Compound & Case & Theory & Remark & Mean energy of the lowest Sb p level in the conduction band (above the valence band edge) [eV] & Bottom of the lowest Sb p level in the conduction band (above the valence band edge) [eV] & Top of the lowest Sb p level in the conduction band (above the valence band edge) [eV] & Filling of the lowest Sb p level in the conduction band [%] & Share on Sb of the lowest Sb p level in the conduction band [%] \\
\hline
MgZnO2:Sb (space group Pmc2₁) with Sb substituting 6.25% of Mg, [Sb_Mg] = 1.3×10²¹ cm⁻³ & ordered alloy host, neutral periodic dopants, undoped r2SCAN lattice kept, Wyckoff site symmetry m, no SOC & TASK on r²SCAN geometries & not checked against measurements; another form is close in energy, and other methods may prefer it & 4.92 & 4.79 & 5.08 & 0.0 & 43 \\